First-principles data

[HSE06, as a correction to r²SCAN+rVV10] HgZnS2HCl [P2_1/m], (001) surface plane (remark: about 1.3 eV less on a face of like energy): ionization energy of the lowest-energy surface (HSE06) = 7.54 eV, electron affinity χ calculated with HSE06 = 4.92 eV
[HSE06, as a correction to r²SCAN] lead hafnium oxide (PbHfO3) [R-3], (0001) surface plane: ionization energy of the lowest-energy surface (HSE06) = 5.62 eV, electron affinity χ calculated with HSE06 = 1.53 eV
[HSE06, as a correction to r²SCAN+rVV10] Cd4S4HBr [P2_1/m], (001) surface plane: ionization energy of the lowest-energy surface (HSE06) = 7.48 eV, electron affinity χ calculated with HSE06 = 4.91 eV
[HSE06, as a correction to r²SCAN+rVV10] K4Ba8SbAs3O4 [Pm], (121) surface: ionization energy of the lowest-energy surface (HSE06) = 1.96 eV, electron affinity χ calculated with HSE06 = 0.79 eV
[HSE06, with the vacuum from r²SCAN] RaBa3SrO(O2)4 [I4mm], (001) surface: ionization energy of the lowest-energy surface (HSE06) = 5.17 eV
[HSE06, as a correction to r²SCAN] InScRb2O4 [P-3m1], (10-12) surface plane (remark: about 0.8 eV less on a face of like energy): ionization energy of the lowest-energy surface (HSE06) = 5.45 eV, electron affinity χ calculated with HSE06 = 1.21 eV
[HSE06, as a correction to r²SCAN] Ra2Ba2O7 [P4/mmm], (001) surface plane (remark: from the mean of two faces 1.4 eV apart; the crystal distorts in a learned potential): ionization energy of the lowest-energy surface (HSE06) = 3.33 eV, electron affinity χ calculated with HSE06 = 0.46 eV
[HSE06, as a correction to r²SCAN+rVV10] Hg2SO3F4 [P2_1/c], (100) surface plane: ionization energy of the lowest-energy surface (HSE06) = 9.29 eV, electron affinity χ calculated with HSE06 = 6.14 eV
[HSE06, as a correction to r²SCAN+rVV10] MgZn3Se4HCl [P2_1/m], (001) surface plane: ionization energy of the lowest-energy surface (HSE06) = 6.59 eV, electron affinity χ calculated with HSE06 = 3.57 eV
[HSE06, as a correction to r²SCAN+rVV10] InTlBr3 [P2_1/c], (011) surface plane: ionization energy of the lowest-energy surface (HSE06) = 6.72 eV, electron affinity χ calculated with HSE06 = 3.13 eV
[HSE06, as a correction to r²SCAN+rVV10] In2P2Se3S5 [P2_1], (001) surface plane (remark: about 0.4 eV less on a face of like energy): ionization energy of the lowest-energy surface (HSE06) = 6.97 eV, electron affinity χ calculated with HSE06 = 4.11 eV
[HSE06, as a correction to r²SCAN] Sn2RaO5 [P-1], (001) surface plane: ionization energy of the lowest-energy surface (HSE06) = 4.58 eV, electron affinity χ calculated with HSE06 = 0.58 eV